Within PET-MAD-S 1.6+D3(BJ) (machine-learned potential), MgCdTe2 [P-4m2, tetragonal] is found to have a ΔEf of -0.81 eV per atom.
A two-dimensional structure of NbS2 was studied in MACE-MPA-0 (machine-learned potential) (remark: doubtful: it includes the strain energy of another functional's geometry), where its ΔEf equals -0.98 eV per atom.
Within PBEsol, InGaSb2 [P3m1, trigonal] (superlattice with 3/3 periodicity) is found to have a ΔEf of -0.07 eV per atom.
Sc2PBi [R-3m] was studied in revPBE (remark: doubtful: it includes the strain energy of another functional's geometry), where its ΔEf equals -1.04 eV per atom.
ZrTiCl2F2 [P-3m1] (2 + 2 superlattice) was studied in LDA, where its ΔEf equals -2.09 eV per atom.
Hf3Zr3C2N2 [R3, rhombohedral] (superlattice with 2/2 periodicity) was studied in PBEsol, where its ΔEf equals -1.17 eV per atom.
CuPt-type Ga2SbAs was studied in PBE, where its ΔEf equals -0.23 eV per atom.
HfTiZr2N4 [P-6m2, hexagonal] (superlattice with 2/2 periodicity) was studied in r2SCAN (remark: doubtful: it includes the strain energy of another functional's geometry), where its ΔEf equals -1.89 eV per atom.
Within r2SCAN, HfScV2Al4Sb4 [C222] (2 + 2 superlattice) (remark: doubtful: it includes the strain energy of another functional's geometry) is found to have a ΔEf of -0.15 eV per atom.
Cd3STeSe [Pmm2] (2 + 2 superlattice) was studied in PET-OMAD-S+D3(BJ) (machine-learned potential), where its ΔEf equals -0.46 eV per atom.
TiNbCrN3 [P-3m1] was studied in LDA, where its ΔEf equals -1.35 eV per atom.
AlInB2Sb4 [P-4m2] (1 + 1 superlattice) was studied in r2SCAN, where its ΔEf equals 0.27 eV per atom.